| Compound | Space group | Theory | Result |
|---|---|---|---|
| C₁₄H₁₈O₈ | P2₁ | r2SCAN+rVV10 | b-axis hole mass mh,b 23 m0 |
| C₁₁H₁₃BrO₃ | C2 | r2SCAN+rVV10 | hole effective mass at 19 degrees from the crystallographic a direction 12 m0; b-axis hole mass mh,b 16 m0; hole eff. mass (19° from ab-plane normal) 43 m0 |
| CaGd₄ON₄ | I4/m | r2SCAN | basal-plane hole effective mass 1.8 m0; hole eff. mass (c direction) 0.17 m0 |
| AgBi₃O₄Cl₂ | Amm2 | r2SCAN | hole effective mass along the a axis 2.5 m0; b-axis hole mass mh,b 5.1 m0 |
| Pb4SnTeS4 | R3m | r2SCAN+rVV10 | basal-plane hole effective mass 0.16 m0; hole eff. mass (c direction) 0.14 m0 |
| Fr₂Li₂P₂S₆ | C2/m | r2SCAN+rVV10 | b-axis hole mass mh,b 0.89 m0; hole eff. mass (4° from ab-plane normal) 2.3 m0; hole effective mass at 4 degrees from the crystallographic a direction 25 m0 |
| HgZnSe2 | R3m | r2SCAN+rVV10 | basal-plane hole effective mass 0.43 m0; hole eff. mass (c direction) 1.7 m0 |
| manganese tin chloride MnSnCl₄ | Pmn2₁ | r2SCAN+U+rVV10 | hole eff. mass (c direction) 1.3 m0; b-axis hole mass mh,b 6.6 m0; hole effective mass along the a axis 7.3 m0 |
| C₁₂H₁₁BrN₂O | P1̄ | r2SCAN+rVV10 | hole effective mass at 17° from the normal to the ac plane 2.8 m0; hole effective mass mh* at 20° from [001] 13 m0; hole effective mass at 10 degrees from the crystallographic a direction 47 m0 |
| RbCuTiSeS₂ | P2₁/m | r2SCAN | b-axis hole mass mh,b 0.36 m0; mh* along [101] 1.3 m0 |
| barium gallium aluminum telluride Ba₂GaAlTe₅ | Cmc2₁ | r2SCAN+rVV10 | hole effective mass along the a axis 0.26 m0; hole eff. mass (c direction) 1.3 m0; b-axis hole mass mh,b 2.0 m0 |
| sodium magnesium fluoride Na₄MgF₆ | R3̄c | r2SCAN | basal-plane hole effective mass 14 m0; hole eff. mass (c direction) 32 m0 |
| K₂ScSbTe₄ | P2/m | r2SCAN+rVV10 | hole effective mass at 2 degrees from the crystallographic a direction 0.38 m0; b-axis hole mass mh,b 1.5 m0; hole eff. mass (2° from ab-plane normal) 6.9 m0 |
| HgScNpO6 | P312 | r2SCAN | basal-plane hole effective mass 4.4 m0; hole eff. mass (c direction) 2.4 m0 |
| CsBiVCl6 | P312 | r2SCAN+U+rVV10 | basal-plane hole effective mass 31 m0; hole eff. mass (c direction) 26 m0 |
| KBe2B3O7 | C2/c | r2SCAN | b-axis hole mass mh,b 2.0 m0; mh* along [101̄] 5.9 m0; hole eff. mass (25° from ab-plane normal) 13 m0 |